DFT results

compound & space group & case & functional & result \\
\hline
Zr$_{7}$N$_{9}$ & C2/m & (001) surface & r²SCAN & surface energy γ 1.63 J m⁻² \\
CsSeH & Cmc2$_{1}$ & - & HSE & theoretical direct band gap 3.83 eV; theoretical E$_{gap}$ with SO coupling 3.73 eV; density 3.58 g/cm3; decomposition energy (negative if stable) 11 meV per atom \\